CaLiBO<sub>3</sub> [#2] / r2SCAN+D3(BJ)-ATM / CBM effective mass: 0.57 m_e